{"formula": "monoclinic BiSn4In4Sb3", "sg": "Cm", "xc": "PBEsol", "DOS near EF (about ±0.4 eV) [states/eV per atom]": 0.434, "energy relative to the P3m1 ordering [meV/atom]": -0.343}
{"formula": "rhombohedral Zr8SiC3", "sg": "R-3m", "xc": "r²SCAN", "DOS near EF (about ±0.4 eV) [states/eV per atom]": 0.501}
{"formula": "Hf8Ru3Au", "sg": "P4/mmm", "xc": "BLYP", "DOS near EF (about ±0.4 eV) [states/eV per atom]": 0.815}
{"formula": "orthorhombic W3VO8", "sg": "Immm", "xc": "LDA", "DOS near EF (about ±0.4 eV) [states/eV per atom]": 0.402, "spin polarization ratio near the Fermi energy [%]": 2.89, "largest on-site spin moment [μB]": 0.719}
{"formula": "rhombohedral Al4Pd2Mn", "sg": "R-3m", "case": "alternating spin-up and spin-down (0001) planes", "xc": "HSE06", "DOS near EF (about ±0.4 eV) [states/eV per atom]": 0.233, "largest on-site spin moment [μB]": 3.920}
{"formula": "monoclinic ordered Si1.5Ge0.5C", "sg": "Cm", "case": "+1.5% biaxial strain parallel to (001), zero out-of-plane strain", "xc": "LDA", "DOS near EF (about ±0.4 eV) [states/eV per atom]": 0.139, "strain energy [meV/atom]": 6.325, "average in-plane normal stress (+ tensile, − compressive) [GPa]": 5.059}
{"formula": "W3MoN4", "sg": "Fmm2", "xc": "mBEEF", "DOS near EF (about ±0.4 eV) [states/eV per atom]": 0.509}
{"formula": "tetragonal PtTa2SiGe", "sg": "I4/m", "xc": "r2SCAN+SOC", "DOS near EF (about ±0.4 eV) [states/eV per atom]": 0.481}
{"formula": "SnGePb10", "sg": "P3m1", "xc": "HSE06", "DOS near EF (about ±0.4 eV) [states/eV per atom]": 0.210}
{"formula": "Ti3V3MoCo", "sg": "Fmmm", "xc": "r²SCAN", "DOS near EF (about ±0.4 eV) [states/eV per atom]": 1.137, "energy relative to the R-3 ordering [meV/atom]": 10.70}
{"formula": "Re3Pb", "sg": "P4mm", "xc": "LDA", "DOS near EF (about ±0.4 eV) [states/eV per atom]": 0.796}
{"formula": "Sr2CaIrS6", "sg": "P21/c", "xc": "optB88-vdW", "DOS near EF (about ±0.4 eV) [states/eV per atom]": 0.640}
{"formula": "trigonal Sn5Te7", "sg": "P-3m1", "xc": "rev-vdW-DF2", "DOS near EF (about ±0.4 eV) [states/eV per atom]": 0.560}
{"formula": "monoclinic Mo12AlTi", "sg": "P2/m", "case": "pressure: 3 GPa", "xc": "r²SCAN", "DOS near EF (about ±0.4 eV) [states/eV per atom]": 0.590}
{"formula": "orthorhombic FeSrN2", "sg": "Cmce", "case": "+1.5% isotropic strain within the (100) plane", "xc": "PBEsol", "DOS near EF (about ±0.4 eV) [states/eV per atom]": 0.623, "strain energy [meV/atom]": 3.703, "average in-plane normal stress (+ tensile, − compressive) [GPa]": 3.038}
{"formula": "monoclinic HfRh10Ge5", "sg": "Pm", "xc": "PBEsol", "DOS near EF (about ±0.4 eV) [states/eV per atom]": 0.486}
{"formula": "monoclinic Y2CaSrO8", "sg": "Cm", "xc": "SG4", "DOS near EF (about ±0.4 eV) [states/eV per atom]": 0.946}
{"formula": "Lu9ZnGa2", "sg": "Cmmm", "case": "on the lattice of Y9ZnGa2", "xc": "PBEsol", "DOS near EF (about ±0.4 eV) [states/eV per atom]": 1.076}
{"formula": "hexagonal Mo6BaKS6", "sg": "P-6", "xc": "PBEsol", "DOS near EF (about ±0.4 eV) [states/eV per atom]": 0.408}
{"formula": "orthorhombic RuTiSi", "sg": "Pnma", "case": "ε_[010] = -1%, uniaxial", "xc": "AM05", "remark": "doubtful: the average over energy may be far from the value at the Fermi level itself, and can even change the other way", "DOS near EF (about ±0.4 eV) [states/eV per atom]": 0.610}
{"formula": "monoclinic V5MgO12", "sg": "C2", "case": "ε_[100] = +2%, uniaxial", "xc": "PBEsol", "DOS near EF (about ±0.4 eV) [states/eV per atom]": 0.372, "spin polarization ratio near the Fermi energy [%]": 50.05, "largest on-site spin moment [μB]": 1.386, "strain energy [meV/atom]": 1.238, "uniaxial stress σ (positive in tension) [GPa]": 1.508}
{"formula": "monoclinic Mn2TaS6", "sg": "C2/m", "case": "spin-paired calculation", "xc": "MS-PBEl", "DOS near EF (about ±0.4 eV) [states/eV per atom]": 0.893}
{"formula": "monoclinic TiPd3TeSe7", "sg": "Cm", "xc": "rev-vdW-DF2", "DOS near EF (about ±0.4 eV) [states/eV per atom]": 0.411}
{"formula": "triclinic C10H8Cl2AgI2N2", "sg": "P-1", "case": "-1.2% isotropic strain within the (001) plane", "xc": "HSE06+D3(BJ)", "DOS near EF (about ±0.4 eV) [states/eV per atom]": 0.100, "strain energy [meV/atom]": 0.290, "average in-plane normal stress (+ tensile, − compressive) [GPa]": -0.301}
{"formula": "Hf8NiCu3", "sg": "P4/mmm", "xc": "LDA", "DOS near EF (about ±0.4 eV) [states/eV per atom]": 0.621}
{"formula": "Fe3Pt2PdNi6", "sg": "Pmm2", "case": "at 2.5 GPa", "xc": "PBEsol", "DOS near EF (about ±0.4 eV) [states/eV per atom]": 0.939, "spin polarization ratio near the Fermi energy [%]": -56.92, "largest on-site spin moment [μB]": 3.060}
{"formula": "orthorhombic Nb7C2N5", "sg": "Immm", "case": "-1% isotropic strain within the (010) plane", "xc": "r²SCAN", "DOS near EF (about ±0.4 eV) [states/eV per atom]": 0.415, "strain energy [meV/atom]": 4.848, "average in-plane normal stress (+ tensile, − compressive) [GPa]": -7.085}
{"formula": "Ti9O17", "sg": "P-1", "case": "-2% biaxial strain in the (010) plane", "xc": "GFN1-xTB (tight binding)", "DOS near EF (about ±0.4 eV) [states/eV per atom]": 0.871, "strain energy [meV/atom]": 6.595, "average in-plane normal stress (+ tensile, − compressive) [GPa]": -6.032}
{"formula": "R-phase TiNi", "sg": "P-3", "case": "ε_[0001] = +0.5%, uniaxial", "xc": "HSE06", "remark": "doubtful: the cell may not be fully relaxed", "DOS near EF (about ±0.4 eV) [states/eV per atom]": 0.686, "strain energy [meV/atom]": 0.241, "uniaxial stress σ (positive in tension) [GPa]": 0.487}
{"formula": "tetragonal Pd8Pt4ScZr3", "sg": "I4/mmm", "xc": "GAM", "DOS near EF (about ±0.4 eV) [states/eV per atom]": 0.149}
{"formula": "monoclinic Au5Mn2", "sg": "C2/m", "case": "FM", "xc": "PBEsol", "DOS near EF (about ±0.4 eV) [states/eV per atom]": 0.373, "spin polarization ratio near the Fermi energy [%]": -19.42, "largest on-site spin moment [μB]": 3.812}
{"formula": "orthorhombic CoNb15", "sg": "Cmmm", "case": "ε_[010] = -0.8%, uniaxial", "xc": "r²SCAN", "DOS near EF (about ±0.4 eV) [states/eV per atom]": 1.148, "strain energy [meV/atom]": 0.245, "uniaxial stress σ (positive in tension) [GPa]": -0.437}